2H-WS2 (P63/mmc), temperature: 300, mass of: S, mass: 67.0 by Boltzmann equation in r2SCAN+rVV10, with S's mass set to 67 → relative coherence contribution to the lattice thermal conductivity at 300 K (BTE, r2SCAN, one element's mass changed) 0.04 %, relative weight of four-phonon processes in the scattering of heat-conducting phonons at 300 K after changing the mass of one atomic species (r2SCAN Boltzmann transport) 2.4 %, Λ50 at 300 K (phonon BTE, r2SCAN, mass of one element changed) 186.4 nm, κph,a (300 K, r2SCAN BTE, modified mass for one atomic species) 85.47 W m-1 K-1, κL along b at 300 K (r2SCAN, phonon BTE, modified mass for one element) 85.47 W m-1 K-1, r²SCAN Boltzmann transport lattice thermal conductivity κ_lat along c at 300 K with an artificial mass for one element 3.12 W m-1 K-1
rhombohedral Ac₄S₃Sb (R3̄m, no. 166) by r2SCAN → E_f -2.07 eV per atom
CuGaGeSiAs2P2 (P1), (11-2) surface by r2SCAN (remark: may be polar) → specific surface energy 1.02 J/m^2
ZnIn5O8 (F-43m), (111) surface by r2SCAN+rVV10 → specific surface energy 0.87 J/m^2
CuPt-ordered GaAs₀.₅P₀.₅ (R3m, no. 160) by r2SCAN → volume 21.5 Å3/atom
orthorhombic BiLaO₂Se (Cmcm, no. 63) by r2SCAN → E_f -2.24 eV per atom
ScAlB4 (P6/mmm) by r2SCAN → volume 9.2 Å3/atom
orthorhombic ordered Tl₂Hf₀.₅Ti₀.₅O₃ (Amm2, no. 38) by r2SCAN with independent particles and HSE06's gap → polarization-dependent absorption edge shift 0.24 eV, electronic contribution to the relative permittivity at the independent-particle level 4.49, maximum theoretical power conversion efficiency (PCE) of a solar absorber layer 500 nm thick 1.3 %, linear absorption coefficient at a wavelength of 589 nm 0.00 per μm
rhombohedral BaCdS₂ (R3̄m, no. 166) by HSE06+D3 → net magnetization 0.00 Bohr magnetons per atom
orthorhombic LaPtSi₂ (Cmcm, no. 63) by r2SCAN → bulk elastic modulus 125 GPa
rhombohedral Ge₂NiO₅ (R3, no. 146) by r2SCAN+U → net magnetization 0.00 Bohr magnetons per atom
cubic Au₂ScSn (Fm3̄m, no. 225), (211) surface plane by r2SCAN → specific surface energy 0.82 J/m^2
tetragonal Ga₂Se₅ (I4/m, no. 87), temperature: 300 by Boltzmann equation in r2SCAN → isotropic average of the lattice thermal conductivity tensor at 300 K (Boltzmann transport, r2SCAN meta-GGA) 2.96 W m-1 K-1, 300 K lattice thermal conductivity (LTC) in the lowest-κ direction from r2SCAN Boltzmann transport calculations 2.32 W m-1 K-1, ratio of maximum to minimum directional lattice thermal conductivity at 300 K from the Boltzmann transport equation with the r2SCAN functional 1.83, average phonon broadening relative to mode frequency at 300 K from the BTE with the r2SCAN functional 2.91 %, ratio of coherence conductivity κc to total lattice thermal conductivity κL at 300 K (BTE with the r2SCAN functional) 4.39 %
triclinic O₈SeTe₃ (P1̄, no. 2) by r2SCAN+D4 → E_f -1.02 eV per atom
trigonal GaNa₃O₄V (P3m1, no. 156) by r2SCAN, for the best-conducting or the mean polarisation → lowest plasmon energy (best-conducting or mean polarization) 1.84 eV
rhombohedral MoO₄Pt₂ (R3̄m, no. 166), spin-orbit: if heavy by the bands' velocities (r2SCAN, with PBEsol's spin-orbit correction) → unscreened plasma frequency ωp from the r²SCAN functional 3.71 eV
rhombohedral Ca₂O₈Sn₃ (R3̄m, no. 166) by r2SCAN → electronic part of the relative permittivity (εel) 3.43, lowest optical phonon frequency ω_opt(Γ) 100 1/cm, highest zone-centre vibrational frequency including the LO shift 659 1/cm
monoclinic Al₃Ga₂O₈ (C2/m, no. 12), (201̄) surface plane by r2SCAN → specific surface energy 1.08 J/m^2
rhombohedral Al₃BiIn₂Sb₄ (R3m, no. 160) by HSE06+D3 → volume 30.6 Å3/atom
rhombohedral Li₃N₉Y₂Zr₅ (R3m, no. 160) by PBEsol → ρ 5.80 g/cc, signed distance to the hull of all other phases (positive above) 51 meV/atom, DOS at the Fermi level 0.14 per eV per atom
rhombohedral Os₄ReZr₅ (R3̄m, no. 166) by r2SCAN, quasi-harmonic to first order → mean linear thermal expansion coefficient at 300 K from r2SCAN 5.6 10⁻⁶/K, average linear thermal expansion coefficient from 300 to 1000 K calculated with r2SCAN 5.8 10⁻⁶/K, Grüneisen γ (300 K, r²SCAN) 1.61, constant-volume thermal pressure coefficient at 300 K from the r2SCAN functional 3.61 MPa/K
WO3 (P63/m) by r2SCAN+U → G 33 GPa, Young's modulus 81 GPa
cubic Cr₃CsNi₂O₁₂Tl (P2₁3, no. 198) by r2SCAN+U (remark: the magnetic order is undecided) → largest site-resolved magnetic moment 1.70 Bohr magnetons, magnetisation μ0M 0.00 T, magnetic energy difference ΔE = E_other − EFM (lowest-energy other order) -1 meV per magnetic atom
orthorhombic GaO (Pnnm, no. 58) by r2SCAN with independent particles and HSE06's gap → Abbe coefficient 15.5, polarization-dependent absorption edge shift 1.89 eV, electronic contribution to the relative permittivity at the independent-particle level 3.96, maximum theoretical power conversion efficiency (PCE) of a solar absorber layer 500 nm thick 4.1 %, linear absorption coefficient at a wavelength of 589 nm 0.00 per μm